{"formula": "Zr3TeS3Se2", "sg": "No. 8", "xc": "r2SCAN+rVV10", "density [g/cm3]": 4.713, "mean NN distance [Å]": 2.614, "a [Å]": 14.01, "unit-cell edge length b [Å]": 3.763, "cell length c [Å]": 9.162, "interaxial angle β in the conventional cell [deg]": 107.1}
{"formula": "BeCdHgSe3", "sg": "No. 156", "xc": "DFT (PBEsol)", "density [g/cm3]": 6.335, "mean NN distance [Å]": 2.426, "a [Å]": 4.073, "cell length c [Å]": 10.20, "average distance from the Se site to its first coordination shell [Å]": 2.493}
{"formula": "GaIn3PAs3", "sg": "No. 8", "xc": "hybrid DFT (HSE06)", "density [g/cm3]": 5.282, "mean NN distance [Å]": 2.520, "a [Å]": 13.95, "unit-cell edge length b [Å]": 4.205, "cell length c [Å]": 7.286, "interaxial angle β in the conventional cell [deg]": 99.85}
{"formula": "BaAuCuGe2", "sg": "No. 119", "xc": "DFT (r2SCAN)", "density [g/cm3]": 8.387, "mean NN distance [Å]": 2.774, "a [Å]": 4.508, "cell length c [Å]": 10.58, "mean bond length between the Cu site and its 4 nearest neighbours [Å]": 2.602}